Calculated properties

| compound | symmetry | functional | remark | formation enthalpy [eV/atom] |
|---|---|---|---|---|
| SrZrTeO$_6$ | P312 | SCAN | doubtful: it includes the strain energy of another functional's geometry | -2.61 |